| Crystal | Space group | Theory | Formation energy [eV per atom] |
|---|---|---|---|
| orthorhombic Gd7 O12 Y1 | I212121, #24 | r²SCAN | -3.74 |